[DFT (PBE)] PbF2 in Fm-3m (remark: doubtful): hole mass (harmonic mean over directions) = 5.334 m_e
[DFT (PBE)] antifluorite Na2Te, -0.8% biaxial strain in the (001) plane: hole mass (harmonic mean over directions) = 0.646 m_e, energy relative to the unstrained cell = 0.480 meV/atom, mean in-plane stress, positive in tension = -0.291 GPa
[GFN1-xTB (tight binding)] B2NP in P3m1, +1.5% biaxial strain in the (0001) plane: hole mass (harmonic mean over directions) = 0.365 m_e, energy relative to the unstrained cell = 5.985 meV/atom, mean in-plane stress, positive in tension = 6.878 GPa
[DFT (PBEsol)] delta-HAlO2 in Pmn21 (remark: doubtful): hole mass (harmonic mean over directions) = 0.903 m_e